{"formula": "Hf2SnSiO8", "sg": "No. 119", "case": "+2% (100) biaxial strain, out-of-plane dimension fixed", "xc": "GGA-PBE", "remark": "doubtful", "hole eff. mass (directional harmonic avg.) [m_e]": 1.691, "E_strain [meV per atom]": 11.28}
{"formula": "InAlO3", "sg": "No. 12", "case": "external pressure of 4 GPa", "xc": "GGA-PBE", "remark": "doubtful", "hole eff. mass (directional harmonic avg.) [m_e]": 3.617}
{"formula": "ZrSiC2", "sg": "P3m1", "xc": "GGA-PBEsol", "remark": "doubtful", "hole eff. mass (directional harmonic avg.) [m_e]": 0.350}
{"formula": "Cs2In2Br3F3", "sg": "R3m", "xc": "WC", "hole eff. mass (directional harmonic avg.) [m_e]": 1.259}
{"formula": "YGaO3", "sg": "No. 194", "xc": "GGA-PBEsol", "hole eff. mass (directional harmonic avg.) [m_e]": 1.133, "arithmetic mean of the Voigt and Reuss shear moduli [GPa]": 73.69, "Young's modulus (Voigt–Reuss–Hill average) [GPa]": 193.8, "relative total energy (Pnma phase taken as zero) [meV per atom]": 17.08, "Poisson's ratio from the Hill-averaged bulk and shear moduli": 0.315}
{"formula": "WMoTe4", "sg": "No. 187", "xc": "r²SCAN+rVV10", "remark": "doubtful", "hole eff. mass (directional harmonic avg.) [m_e]": 0.535}
{"formula": "Li2TaNbO6", "sg": "No. 146", "case": "+4.5% shear deformation between [1-100] and [11-20]", "xc": "GGA-PBEsol", "hole eff. mass (directional harmonic avg.) [m_e]": 1.868, "E_strain [meV per atom]": 5.331, "shear stress [GPa]": 3.634}
{"formula": "MoCr2Si6", "sg": "C222", "case": "+1% biaxial strain in the (001) plane", "xc": "GGA-PBE", "remark": "doubtful: the gap is so narrow that the bands may be inverted", "hole eff. mass (directional harmonic avg.) [m_e]": 0.748}